DFT results

We ran PBEsol on CaLa3In8 (space group R3m) and found that its volume is 26.2 Å^3/atom.
When a (0 0 1)-oriented MnNi2 surface (space group I41/amd) (21.5-Å-thick slab) is calculated with HSE06, the net magnetic moment μ is 1.74 Bohr magnetons per atom.